DFT results

Zr-alloyed CaTiO₃ perovskite with 7 Zr on the Ti sublattice per 8 formula units, one SQS supercell relaxed to zero stress, P1̄ symmetry, apc ≤ bpc ≤ cpc, monodomain, fixed-strain response at T = 0 K | PBEsol (remark: not checked against measurements; r2SCAN+rVV10 overestimates undoped CaTiO3's permittivity) | effective dielectric constant along the a axis over a ±1 MV/cm field range 86.0 | a-axis polarisation induced by a field of 1 MV/cm 7.53 μC/cm2 | energy stored per unit volume at 1 MV/cm in the a direction 3.44 J/cm³
anatase TiO2 with 1 Mg for Ti and 2 interstitial H in 16 formula units, lowest arrangement found, stress-free, space group P1, the ideal anatase cell's axes a ≤ b, single domain at 0 K and fixed strain | r²SCAN+rVV10 with PBEsol's Born charges and ε∞ (remark: this method missed its lab check) | large-signal permittivity along b over ±1 MV/cm 57.8 | b-axis induced polarization at E = 1 MV/cm (stiffer bias polarity) 5.00 μC/cm2 | stored energy density at 1 MV/cm along the b axis for the stiffer field polarity 2.46 J/cm³ | b-axis polarization induced by a 1 MV/cm field of the softer polarity 5.05 μC/cm2 | energy storage density at 1 MV/cm along b, in the softer direction 2.48 J/cm³
BaZrO₃ with the perovskite structure, I4/mcm, relaxed at zero stress, pseudocubic axes a ≤ b ≤ c, monodomain, mechanically clamped response at 0 K | r²SCAN+rVV10 with PBEsol's Born charges and ε∞ (remark: not checked against measurements; its symmetry isn't settled) | effective dielectric constant along the a axis over a ±1 MV/cm field range 48.4 | a-axis polarisation induced by a field of 1 MV/cm 4.20 μC/cm2 | energy stored per unit volume at 1 MV/cm in the a direction 2.09 J/cm³
rutile TiO2 with 2 Zn for Ti and 2 O vacancies in 8 formula units, lowest arrangement found, stress-free, space group P1, the ideal rutile cell's axes a ≤ b, single domain at 0 K and fixed strain | r²SCAN+rVV10 with PBEsol's Born charges and ε∞ (remark: this method missed its lab check; the rutile cell is probably only metastable; the cell is polar, so this may be a frozen ferroelectric's response; undoped rutile TiO2 comes out much too soft) | effective dielectric constant along the a axis over a ±1 MV/cm field range 36.5 | polarization change ΔP along a under 1 MV/cm applied in the dielectrically stiffer sense 3.10 μC/cm2 | a-axis stored energy density U at 1 MV/cm for the stiffer polarity 1.52 J/cm³ | change in a-axis polarization from 0 to 1 MV/cm for the field polarity with the larger response 3.19 μC/cm2 | a-axis stored energy density U at 1 MV/cm for the softer polarity 1.62 J/cm³